Simulation summary

BeZnSe2 [I-42d] by PBEsol => E_f -0.73 eV per atom
tetragonal BaAl2Te4 (barium aluminum telluride) [#97] by PBEsol => E_f -0.86 eV per atom
orthorhombic Nb3AsP2 [#43] by GAM => E_f -0.55 eV per atom
tetragonal LiInSe2 (lithium indium selenide) [#141] by LDA (remark: doubtful: it includes the strain energy of another functional's geometry) => E_f -0.78 eV per atom
tetragonal intermetallic Mg5CdZn4Sn2 [#139] by PET-OMAD-S (machine-learned potential) => E_f -0.08 eV per atom
tetragonal LaRh2B2C [#139] by HSE06 => E_f -0.72 eV per atom
Bi3SbS4Te2 [Cm] by HSE06+D3(BJ) => E_f -0.39 eV per atom
ZrZn5Ga [P4/mmm] by r2SCAN+SOC => E_f -0.03 eV per atom
Al5P3AsSb [R3m] by PBEsol => E_f -0.41 eV per atom
SrAg2InGe [Imm2] by PBEsol => E_f -0.34 eV per atom
cubic intermetallic HfAuAl [#216] by RPA@r2SCAN => E_f -0.49 eV per atom
VCuGa2 [P4/mmm] by r2SCAN+D3(BJ)-ATM => E_f -0.22 eV per atom
triclinic CuC2NH2I [#2] by r2SCAN+D4 (remark: doubtful: it includes the strain energy of another functional's geometry) => E_f -0.13 eV per atom
trigonal Sn3Pt2S8Se2 [#156] by r2SCAN+rVV10+SOC => E_f -0.52 eV per atom
orthorhombic CaMgAgAuGa [#20] by PET-OMAD-S (machine-learned potential) => E_f -0.43 eV per atom
tetragonal intermetallic Ti3Cu2 [#139] by vdW-DF2 (remark: doubtful: it includes the strain energy of another functional's geometry) => E_f -0.05 eV per atom
monoclinic SrCaO4 (strontium calcium oxide) [#5] by PBEsol => E_f -2.02 eV per atom
tetragonal Ta2TiVN4 (tantalum titanium vanadium nitride) [#99] by r2SCAN+rVV10 => E_f -1.36 eV per atom
hexagonal Nb3C2As [#194] by PBEsol => E_f -0.66 eV per atom
ZnSiN2 [I-42d] by HSE06 => E_f -0.87 eV per atom
trigonal PbAg2Se2 (lead silver selenide) [#164] by PET-OMAD-S (machine-learned potential) => E_f -0.23 eV per atom
Cd2GaAl2 [P2/m] by mBEEF => E_f 0.17 eV per atom
rhombohedral SrCdAsI [#166] by PET-OMat-S+D3(BJ) (machine-learned potential) => E_f -1.12 eV per atom
cubic intermetallic MgLaAgIn [#216] by PET-OMAD-S (machine-learned potential) => E_f -0.34 eV per atom